Simulation summary

Ge1 In4 O14 Si2 Sn1 (Cm, #8) / GGA-PBEsol / cell volume per atom 12.9 A^3/atom
Ge1 O8 Sn3 (Immm, #71), O_i^{×} defect, 24-atom supercell, referenced to the pure elements / r²SCAN (remark: doubtful: it includes the strain energy of another functional's geometry) / defect formation enthalpy ΔHf 2.41 eV
Mn5 O8 (C2/m, #12), W_Mn defect (site 1 of 3), sublattice concentration 1/10 / r²SCAN+rVV10 (remark: doubtful) / theoretical widest gap in the density of states around EF 0.327 eV
C6 Ge1 Si5 (P3m1, #156) / GGA-PBE / theoretical widest gap in the density of states around EF 1.757 eV / theoretical occupied-unoccupied gap 1.757 eV